| Formula | Symmetry | System | Method | Result |
|---|---|---|---|---|
| PdAgO3 | Cmmm | S at the O position (3-fold site), substitution level 1/18 | DFT (LDA) | N(E) within ~0.4 eV of EF 0.412 states/eV per atom |
| Pd3NiSe6 | R3 | neutral Se monovacancy (site 1 of 2), 30-atom supercell | HSE12s | N(E) within ~0.4 eV of EF 0.394 states/eV per atom |
| Ti6Zn5CoN2 | Imma | far pair | r2SCAN+rVV10 | N(E) within ~0.4 eV of EF 0.702 states/eV per atom; defect pairing energy (negative when pairing is favourable) -0.033 eV |
| (010)-oriented ScBiS2 surface | C2/c | 9.1 Å thick film | DFT-r2SCAN | N(E) within ~0.4 eV of EF 0.215 states/eV per atom |
| U2AsN2 | P-3m1 | neutral As monovacancy, 30-atom supercell | DFT-PBEsol | N(E) within ~0.4 eV of EF 1.762 states/eV per atom; spin polarisation near the Fermi level 65.30 %; net μ_spin per cell 20.12 μ_B; max. atomic spin moment ms 1.272 μ_B |
| Y3Lu3Ru4Ni2 | I4/mmm | - | DFT-PBEsol | N(E) within ~0.4 eV of EF 0.549 states/eV per atom; arithmetic mean of the Voigt and Reuss shear moduli 53.65 GPa; E_Hill 140.1 GPa; highest phonon frequency at q = 0 for the cell used in the calculation 203.2 cm-1; E_mix (ref. Y3Ru2Ni and Lu3Ru2Ni, both P4/mmm) 5.172 meV per atom; Poisson's ratio (Voigt–Reuss–Hill average) 0.305 |
| BaAgAlH6 | F-43m | - | TPSS | N(E) within ~0.4 eV of EF 0.043 states/eV per atom |
| Sr3Cu2O7 | I4/mmm | - | DFT-r2SCAN | N(E) within ~0.4 eV of EF 0.485 states/eV per atom |
| BaCa3Pd | Pm-3m | - | GAM | N(E) within ~0.4 eV of EF 0.888 states/eV per atom |
| TiV2C2 | Immm | - | DFT (LDA) | N(E) within ~0.4 eV of EF 0.430 states/eV per atom |
| Hf8Au2SiGeC4 | Imm2 | - | EV93 | N(E) within ~0.4 eV of EF 0.441 states/eV per atom |
| Nb2CoRuAl | C2/c | - | DFT-r2SCAN | N(E) within ~0.4 eV of EF 0.794 states/eV per atom; E_mix (ref. Nb2Co2Al and Nb2Ru2Al, both Immm) -4.532 meV per atom |